Simulation summary

Compound  Symmetry  Functional  Result
TiCrGeC  P3̄m1  r2SCAN  imaginary dielectric function ε2 (interband only) at 0.5 eV 62; imaginary dielectric function ε2 (interband only) at 0.75 eV 37; imaginary dielectric function ε2 (interband only) at 1 eV 31; imaginary dielectric function ε2 (interband only) at 1.25 eV 26; imaginary dielectric function ε2 (interband only) at 1.5 eV 23; imaginary dielectric function ε2 (interband only) at 2 eV 20
YbPo  Fm3̄m  r²SCAN+rVV10  imaginary dielectric function ε2 (interband only) at 0.5 eV 10; imaginary dielectric function ε2 (interband only) at 0.75 eV 7.0; imaginary dielectric function ε2 (interband only) at 1 eV 5.4; imaginary dielectric function ε2 (interband only) at 1.25 eV 5.1; imaginary dielectric function ε2 (interband only) at 1.5 eV 5.2; imaginary dielectric function ε2 (interband only) at 2 eV 2.4
Y₃Mg₃PdAu₂  P6̄2m  r2SCAN  imaginary dielectric function ε2 (interband only) at 0.5 eV 86; imaginary dielectric function ε2 (interband only) at 0.75 eV 55; imaginary dielectric function ε2 (interband only) at 1 eV 36; imaginary dielectric function ε2 (interband only) at 1.25 eV 20; imaginary dielectric function ε2 (interband only) at 1.5 eV 15; imaginary dielectric function ε2 (interband only) at 2 eV 17
Cu5Au  Cmmm  r2SCAN  imaginary dielectric function ε2 (interband only) at 3 eV 7.3; imaginary dielectric function ε2 (interband only) at 5 eV 5.6
NiPd₃Sn₂  Ibam  r2SCAN  imaginary dielectric function ε2 (interband only) at 3 eV 11; imaginary dielectric function ε2 (interband only) at 5 eV 6.4
Sc₂InS₄  Fd3̄m  r2SCAN  imaginary dielectric function ε2 (interband only) at 0.5 eV 2.6; imaginary dielectric function ε2 (interband only) at 0.75 eV 6.4; imaginary dielectric function ε2 (interband only) at 1 eV 7.1; imaginary dielectric function ε2 (interband only) at 1.25 eV 2.7; imaginary dielectric function ε2 (interband only) at 1.5 eV 1.9; imaginary dielectric function ε2 (interband only) at 2 eV 1.8
CaIrAlSi₂  I4̄m2  r2SCAN  imaginary dielectric function ε2 (interband only) at 0.5 eV 24; imaginary dielectric function ε2 (interband only) at 0.75 eV 20; imaginary dielectric function ε2 (interband only) at 1 eV 18; imaginary dielectric function ε2 (interband only) at 1.25 eV 27; imaginary dielectric function ε2 (interband only) at 1.5 eV 22; imaginary dielectric function ε2 (interband only) at 2 eV 22
La8GeTe4S3  R-3m  r²SCAN+rVV10  imaginary dielectric function ε2 (interband only) at 0.5 eV 49; imaginary dielectric function ε2 (interband only) at 0.75 eV 19; imaginary dielectric function ε2 (interband only) at 1 eV 19; imaginary dielectric function ε2 (interband only) at 1.25 eV 8.1; imaginary dielectric function ε2 (interband only) at 1.5 eV 5.2; imaginary dielectric function ε2 (interband only) at 2 eV 3.8
Pd₅PtCu₆  C2/m  r2SCAN  imaginary dielectric function ε2 (interband only) at 3 eV 10; imaginary dielectric function ε2 (interband only) at 5 eV 5.1
ordered Ta₀.₅Nb₀.₅Se₂  C2/m  r²SCAN+rVV10  imaginary dielectric function ε2 (interband only) at 3 eV 3.9; imaginary dielectric function ε2 (interband only) at 5 eV 11
Y₂CuAl₂  C2/m  r2SCAN  imaginary dielectric function ε2 (interband only) at 3 eV 8.5; imaginary dielectric function ε2 (interband only) at 5 eV 9.0
Ti5TaRh4  P4/mmm  r2SCAN  imaginary dielectric function ε2 (interband only) at 3 eV 19; imaginary dielectric function ε2 (interband only) at 5 eV 11
WFeIr₂  Pmmm  r2SCAN  imaginary dielectric function ε2 (interband only) at 3 eV 24; imaginary dielectric function ε2 (interband only) at 5 eV 11
BaSn5  P6/mmm  r2SCAN  imaginary dielectric function ε2 (interband only) at 3 eV 13; imaginary dielectric function ε2 (interband only) at 5 eV 4.9
Ag₂AuAsTe₄  P2/m  r²SCAN+rVV10  imaginary dielectric function ε2 (interband only) at 3 eV 11; imaginary dielectric function ε2 (interband only) at 5 eV 4.6
MgNiPd2  P4/mmm  r2SCAN  imaginary dielectric function ε2 (interband only) at 3 eV 11; imaginary dielectric function ε2 (interband only) at 5 eV 5.1
La₃InC  Pm3̄m  r2SCAN  imaginary dielectric function ε2 (interband only) at 3 eV 8.7; imaginary dielectric function ε2 (interband only) at 5 eV 7.8
La2Pd4PtGe3  P-4m2  r2SCAN  imaginary dielectric function ε2 (interband only) at 0.5 eV 73; imaginary dielectric function ε2 (interband only) at 0.75 eV 47; imaginary dielectric function ε2 (interband only) at 1 eV 29; imaginary dielectric function ε2 (interband only) at 1.25 eV 21; imaginary dielectric function ε2 (interband only) at 1.5 eV 16; imaginary dielectric function ε2 (interband only) at 2 eV 14
Au₅In₂  C2/m  r2SCAN  imaginary dielectric function ε2 (interband only) at 0.5 eV 88; imaginary dielectric function ε2 (interband only) at 0.75 eV 54; imaginary dielectric function ε2 (interband only) at 1 eV 45; imaginary dielectric function ε2 (interband only) at 1.25 eV 48; imaginary dielectric function ε2 (interband only) at 1.5 eV 34; imaginary dielectric function ε2 (interband only) at 2 eV 17
BaSrNi₂P₂  P3̄m1  r2SCAN  imaginary dielectric function ε2 (interband only) at 3 eV 4.3; imaginary dielectric function ε2 (interband only) at 5 eV 5.8
Ca₇Ni₄Sn₁₃  P4/m  r2SCAN  imaginary dielectric function ε2 (interband only) at 3 eV 14; imaginary dielectric function ε2 (interband only) at 5 eV 6.5
LaRh2Sn2  I4/mmm  r2SCAN  imaginary dielectric function ε2 (interband only) at 3 eV 9.4; imaginary dielectric function ε2 (interband only) at 5 eV 7.7
YMgInAl  Pmmm  r2SCAN  imaginary dielectric function ε2 (interband only) at 0.5 eV 23; imaginary dielectric function ε2 (interband only) at 0.75 eV 22; imaginary dielectric function ε2 (interband only) at 1 eV 18; imaginary dielectric function ε2 (interband only) at 1.25 eV 17; imaginary dielectric function ε2 (interband only) at 1.5 eV 26; imaginary dielectric function ε2 (interband only) at 2 eV 31
SrCu₂Zn₃  Cmcm  r2SCAN  imaginary dielectric function ε2 (interband only) at 3 eV 7.3; imaginary dielectric function ε2 (interband only) at 5 eV 4.0